{"compound": "KMoO3", "space_group": "Pm-3m", "method": "DFT (PBEsol)", "width W of the frontier d bands [eV]": 3.94, "strongest hopping in the frontier d bands [eV]": 0.433, "spread of the frontier d orbitals' levels [eV]": 0.00, "repulsion U in the frontier d bands by constrained RPA [eV]": 2.7, "Hund's coupling J in the frontier d bands by constrained RPA [eV]": 0.28, "ratio U/W of the frontier d bands by constrained RPA": 0.68}
{"compound": "MgZn2O3", "space_group": "R3m", "system": "gap: name QSGW with the vertex gap 4.593 direct_gap 4.593, wavelength: 222", "method": "r2SCAN meta-GGA", "absorption coefficient at 222 nm [per μm]": 15.46, "calculated Kane energy of the transition across the least direct gap [eV]": 3.09}
{"compound": "perovskite LiEuH3", "method": "r2SCAN meta-GGA", "net moment [μB/atom]": 1.40}
{"compound": "fcc lead", "method": "linear response in LDA", "largest Stoner factor": 0.23}
{"compound": "cubic MgO (magnesium oxide)", "space_group": "Fm-3m", "system": "share: 47.5", "method": "HSE06's form, relaxed", "hole self-trapping energy in the relaxed hybrid [eV]": 0.49, "depth of the self-trapped hole's level in the relaxed hybrid [eV]": 2.16}
{"compound": "beta-tin", "system": "mu star: 0.09", "experiment": "superconducting temperature 3.75 K (white)", "method": "isotropic Eliashberg theory in r2SCAN", "superconducting temperature by isotropic Eliashberg theory in r2SCAN [K]": 4.9, "superconducting gap in r2SCAN [meV]": 0.800}
{"compound": "olivine LFP", "experiment": "density 3.5 g/cm³", "method": "r2SCAN meta-GGA", "density [g/cm³]": 3.64, "energy above competing phases [meV/atom]": 3, "cohesive energy [eV/atom]": 5.22}
{"compound": "2H-zinc selenide", "method": "r2SCAN meta-GGA", "vibrations' share of the magnesium compound's zinc blende above its rock salt, at 1000 K [meV per formula unit]": 22}
{"compound": "tetragonal ordered Mg0.75Zn0.25O", "space_group": "I4/mmm", "method": "r2SCAN meta-GGA", "calculated band gap [eV]": 3.28}
{"compound": "LiCdSb", "space_group": "F-43m", "method": "r2SCAN+rVV10", "volume [Å³/atom]": 24.5}
{"compound": "rock-salt europium(II) sulfide", "experiment": "Curie-Weiss temperature 19 K (NaCl type)", "method": "r2SCAN meta-GGA", "coupling of the nearest spins in r2SCAN (positive if ferromagnetic) [meV]": 3.74, "sum of one spin's couplings in r2SCAN [meV]": 51.3, "Curie-Weiss temperature in r2SCAN [K]": 255}
{"compound": "cubic strontium molybdate(IV)", "system": "u: 2.9, j: 0.29, wavelength: 1064", "method": "PBEsol+DMFT", "free electrons' plasma energy by DMFT [eV]": 4.48, "plasma edge by DMFT [eV]": 2.02, "ε1 at 1064 nm by DMFT": -10.8, "ε2 at 1064 nm by DMFT": 2.7}
{"compound": "rhombohedral lanthanum nickel manganite", "method": "r2SCAN meta-GGA", "density [g/cm³]": 7.01, "energy above competing phases [meV/atom]": -45, "cohesive energy [eV/atom]": 6.12}
{"compound": "tetragonal BaTiO3", "space_group": "P4mm", "system": "kelvin: 425", "method": "dynamics in feram", "Curie temperature in feram [K]": 354, "polarisation at 425 K in feram [μC/cm²]": 0.0}
{"compound": "Eu2MgH6", "space_group": "P-3m1", "method": "r2SCAN meta-GGA", "volume [Å³/atom]": 11.3}
{"compound": "zinc-blende aluminum nitride", "method": "r2SCAN meta-GGA", "hole mass in the heaviest direction [mₑ]": 1.38, "density-of-states mass of the holes [mₑ]": 8.53, "holes' distance to the next band at their edge [eV]": 0.00, "holes' least distance to the next band, among the states near their edge [eV]": 0.00}